Calculated properties

Within r²SCAN, GaFe₃Sc₂ (space group No. 166) is found to have a modulus of rigidity (G) of 70.6 GPa, a tensile modulus of 174 GPa, a negative ratio of transverse to axial strain of 0.23, a mass per unit volume of 5.96 g cm⁻³, a bulk modulus under hydrostatic loading of 108 GPa and a universal anisotropy factor AU of 0.12.
Fe₂N (diiron nitride) (space group No. 2) was studied in r²SCAN, where its modulus of rigidity (G) equals 77.8 GPa, its tensile modulus equals 203 GPa, its negative ratio of transverse to axial strain equals 0.30, its mass per unit volume equals 6.81 g cm⁻³, its bulk modulus under hydrostatic loading equals 169 GPa and its universal anisotropy factor AU equals 0.12. In the lab, Fe2N (phase not stated) shows a density of 7.08 g/cm³ (X-ray density). In the lab, Fe2N (ζ, Pbcn) shows a bulk modulus of 162 GPa.
Remeika phase Sn₁₃Ru₄La₃ was studied in r²SCAN, where its modulus of rigidity (G) equals 40.7 GPa, its tensile modulus equals 106 GPa, its negative ratio of transverse to axial strain equals 0.31, its mass per unit volume equals 8.26 g cm⁻³, its bulk modulus under hydrostatic loading equals 91.8 GPa and its universal anisotropy factor AU equals 0.22.
IrRh₅Mo₂ (space group No. 38) was studied in r²SCAN, where its modulus of rigidity (G) equals 152 GPa, its tensile modulus equals 392 GPa, its negative ratio of transverse to axial strain equals 0.29, its mass per unit volume equals 13.3 g cm⁻³, its bulk modulus under hydrostatic loading equals 308 GPa and its universal anisotropy factor AU equals 0.07.
BaAs (space group No. 187) was studied in r2SCAN+rVV10, where its modulus of rigidity (G) equals 17.4 GPa, its tensile modulus equals 44.9 GPa, its negative ratio of transverse to axial strain equals 0.29, its mass per unit volume equals 4.92 g cm⁻³, its bulk modulus under hydrostatic loading equals 34.6 GPa and its universal anisotropy factor AU equals 0.39.
Ti5VMn6 (space group Immm) was studied in r²SCAN, where its modulus of rigidity (G) equals 58.8 GPa, its tensile modulus equals 137 GPa, its negative ratio of transverse to axial strain equals 0.16, its mass per unit volume equals 6.26 g cm⁻³, its bulk modulus under hydrostatic loading equals 66.9 GPa and its universal anisotropy factor AU equals 0.13.
Within r²SCAN, Zn₁₇ZrHf (space group No. 160) is found to have a modulus of rigidity (G) of 69.2 GPa, a tensile modulus of 172 GPa, a negative ratio of transverse to axial strain of 0.24, a mass per unit volume of 8.25 g cm⁻³, a bulk modulus under hydrostatic loading of 112 GPa and a universal anisotropy factor AU of 0.02.
InZnMg₂ (space group No. 123) was studied in r²SCAN, where its modulus of rigidity (G) equals 22.7 GPa, its tensile modulus equals 59.3 GPa, its negative ratio of transverse to axial strain equals 0.31, its mass per unit volume equals 4.74 g cm⁻³, its bulk modulus under hydrostatic loading equals 51.5 GPa and its universal anisotropy factor AU equals 0.12.
Within r2SCAN+U, CrGeMoO₆ (space group No. 102) is found to have a modulus of rigidity (G) of 130 GPa, a tensile modulus of 332 GPa, a negative ratio of transverse to axial strain of 0.28, a mass per unit volume of 5.76 g cm⁻³, a bulk modulus under hydrostatic loading of 248 GPa and a universal anisotropy factor AU of 1.1.
Sc5GeTe4 (space group I4/m) was studied in r²SCAN, where its modulus of rigidity (G) equals 37.4 GPa, its tensile modulus equals 94.1 GPa, its negative ratio of transverse to axial strain equals 0.26, its mass per unit volume equals 5.42 g cm⁻³, its bulk modulus under hydrostatic loading equals 64.8 GPa and its universal anisotropy factor AU equals 0.56.
Within r²SCAN, Y2InN (space group Cmcm) is found to have a modulus of rigidity (G) of 64.7 GPa, a tensile modulus of 157 GPa, a negative ratio of transverse to axial strain of 0.21, a mass per unit volume of 6.21 g cm⁻³, a bulk modulus under hydrostatic loading of 91.1 GPa and a universal anisotropy factor AU of 0.15.
Fe13Ge2 (space group P-1) was studied in r²SCAN, where its modulus of rigidity (G) equals 75.5 GPa, its tensile modulus equals 196 GPa, its negative ratio of transverse to axial strain equals 0.30, its mass per unit volume equals 8.07 g cm⁻³, its bulk modulus under hydrostatic loading equals 159 GPa and its universal anisotropy factor AU equals 1.5.